Simulation summary

crystal & case & method & remark & isotropic aggregate bulk modulus, (K_V + K_R)/2 [GPa] & VRH shear modulus [GPa] \\
\hline
polar orthorhombic (Pca21) Hf0.75Zr0.25O2 with Ba on 6.25% of the cation sites and compensating vacancies on 3.12% of the O sites & stress-free, one quasi-random Hf23Zr7Ba2O62 cell & DFT (PBEsol) & not checked against measurements & 184 & 95 \\